{"formula": "ReMoS4", "sg": "P-6m2", "xc": "MS2", "near-Fermi-level density of states (DOS, window half-width ≈ 0.2 eV) [states/eV per atom]": 0.560}